First-principles data

We ran LAK on r2SCAN geometries on InGaZnO4 (R3m) with Zr on 11.1% of the In sites (1.4×10²¹ cm⁻³) (crystal with Ga and Zn in separate layers, periodic array of neutral dopants, at the undoped r2SCAN lattice, no spin-orbit coupling) (remark: the same calculation in HSE06 missed its lab check) and found that its calculated doping-induced change in the separation of the host-like conduction and valence band edges is 0.085 eV.
We ran TASK on r2SCAN geometries on B-substituted 4H-SiC (P63mc, 2.08% of Si atoms replaced, dopant density 1.0×10²¹ cm⁻³) (ordered neutral h-site dopants, 4 C neighbors, undoped-host lattice (r2SCAN), site sym. 3m, w/o SOC) (remark: the same calculation in HSE06 missed its lab check; another form is close in energy, and other methods may prefer it) and found that its calculated doping-induced change in the separation of the host-like conduction and valence band edges is -0.032 eV.
We ran TASK on r2SCAN geometries on Si3Ge (P-4m2) with Sn on 12.5% of the Ge sites (1.5×10²¹ cm⁻³) (ordered alloy, periodic array of neutral dopants, at the undoped r2SCAN lattice, no spin-orbit coupling) (remark: the same calculation in HSE06 missed its lab check) and found that its calculated doping-induced change in the separation of the host-like conduction and valence band edges is -0.087 eV.
We ran TASK on r2SCAN geometries on cubic SiC (3C, F-43m) doped with 7.6×10²⁰ cm⁻³ Sn (1.56% of the Si sites) (regularly spaced neutral dopants, constrained to the pristine r2SCAN cell, no SO coupling) (remark: the same calculation in HSE06 missed its lab check) and found that its calculated doping-induced change in the separation of the host-like conduction and valence band edges is -0.006 eV.
We ran HSE06 on r2SCAN geometries on InGaZnO4 (space group R3m) doped with 1.4×10²¹ cm⁻³ Al on 11.1% of the Ga sites (crystal with separate Ga and Zn layers, neutral dopants in a periodic supercell, undoped r2SCAN lattice parameters, without SOC) (remark: this method missed its lab check) and found that its calculated doping-induced change in the separation of the host-like conduction and valence band edges is 0.047 eV.
We ran TASK on r2SCAN geometries on Si3Ge (space group P-4m2) with 4.17% of the Si atoms replaced by Al (1.5×10²¹ cm⁻³) (ordered alloy, periodic array of neutral dopants, site beside 2 Si and 2 Ge, at the undoped r2SCAN lattice, site symmetry mm2, no spin-orbit coupling) (remark: the same calculation in HSE06 missed its lab check; another form is close in energy, and other methods may prefer it) and found that its calculated doping-induced change in the separation of the host-like conduction and valence band edges is -0.092 eV.
When Si3Ge (space group P-4m2) with 4.17% of the Si atoms replaced by Sn (1.5×10²¹ cm⁻³) (ordered alloy, periodic array of neutral dopants, site beside 2 Si and 2 Ge, at the undoped r2SCAN lattice, site symmetry mm2, no spin-orbit coupling) is calculated with TASK on r2SCAN geometries (remark: the same calculation in HSE06 missed its lab check; another form is close in energy, and other methods may prefer it), the calculated doping-induced change in the separation of the host-like conduction and valence band edges is -0.066 eV.
When InAs (F-43m) with 6.25% of the In atoms replaced by Ge (1.1×10²¹ cm⁻³) (ordered neutral dopants, r2SCAN+rVV10 lattice parameters of the pristine host, spin-orbit coupling neglected) is calculated with LAK on r2SCAN geometries (remark: the same calculation in HSE06 missed its lab check), the calculated doping-induced change in the separation of the host-like conduction and valence band edges is -0.230 eV.
When Se-doped InP (F-43m, 6.1×10²⁰ cm⁻³, 3.12% of P sites substituted) (ordered neutral dopants, r2SCAN+rVV10 lattice parameters of the pristine host, spin-orbit coupling neglected) is calculated with HSE06 on r2SCAN geometries (remark: this method missed its lab check), the calculated doping-induced change in the separation of the host-like conduction and valence band edges is -0.047 eV.
When the P42/mnm phase of SnO2 in which fluorine substitutes for 1.04% of the oxygen atoms (5.7×10²⁰ dopants per cm³) (regularly spaced neutral dopants, constrained to the pristine r2SCAN cell, no SO coupling) is calculated with r²SCAN (remark: the same calculation in HSE06 missed its lab check), the calculated doping-induced change in the separation of the host-like conduction and valence band edges is -0.038 eV.
When Ta-doped 2H-WS2 (P63/mmc) with 4.17% of W sites substituted (7.7×10²⁰ cm⁻³) (layered bulk, neutral dopants in a periodic supercell, undoped r2SCAN+rVV10 lattice parameters, without SOC) is calculated with TASK on r2SCAN+rVV10 geometries (remark: the same calculation in HSE06 missed its lab check), the calculated doping-induced change in the separation of the host-like conduction and valence band edges is -0.061 eV.
We ran LAK on r2SCAN geometries on GaAs (F-43m) with 6.25% of the As atoms replaced by C (1.4×10²¹ cm⁻³) (regularly spaced neutral dopants, constrained to the pristine r2SCAN cell, no SO coupling) (remark: the same calculation in HSE06 missed its lab check) and found that its calculated doping-induced change in the separation of the host-like conduction and valence band edges is -0.277 eV.
When InAs (F-43m) with 6.25% of the In atoms replaced by Sc (1.1×10²¹ cm⁻³) (ordered neutral dopants, r2SCAN+rVV10 lattice parameters of the pristine host, spin-orbit coupling neglected) is calculated with HSE06 on r2SCAN geometries (remark: this method missed its lab check), the calculated doping-induced change in the separation of the host-like conduction and valence band edges is 0.358 eV.
We ran LAK on r2SCAN geometries on InGaZnO4 (R3m) with Ca on 25% of the Zn sites (3.1×10²¹ cm⁻³) (crystal with Ga and Zn in separate layers, periodic array of neutral dopants, at the undoped r2SCAN lattice, no spin-orbit coupling) (remark: the same calculation in HSE06 missed its lab check) and found that its calculated doping-induced change in the separation of the host-like conduction and valence band edges is 0.404 eV.
When Ga-doped SiGe (F-43m, 3.7×10²⁰ cm⁻³, 1.56% of Si sites substituted) (chemically ordered alloy, periodic neutral impurities, r2SCAN lattice of the undoped host, spin-orbit coupling neglected) is calculated with r²SCAN (remark: the same calculation in HSE06 missed its lab check), the calculated doping-induced change in the separation of the host-like conduction and valence band edges is -0.041 eV.
When V-doped 2H-MoS2 (P63/mmc) with 4.17% of Mo sites substituted (7.7×10²⁰ cm⁻³) (layered bulk, neutral dopants in a periodic supercell, undoped r2SCAN+rVV10 lattice parameters, without SOC) is calculated with TASK on r2SCAN+rVV10 geometries (remark: the same calculation in HSE06 missed its lab check; the band edge that is followed isn't the host's outermost in this method), the calculated doping-induced change in the separation of the host-like conduction and valence band edges is -0.060 eV.